DFT results

| Compound | Space group | Theory | Result |
|---|---|---|---|
| LaCu3Sb2 | P4/nmm | r2SCAN+rVV10 | net moment 0.00 μB/atom |
| Mg2Sc2Te5 | P-1 | r2SCAN+rVV10 | volume 28.4 Å³/atom |
| Cu3As2 | C2/m | r2SCAN+rVV10 | volume 15.8 Å³/atom |
| ScCr3Te6 | P-31c | r2SCAN+rVV10 | theoretical band gap 0.00 eV |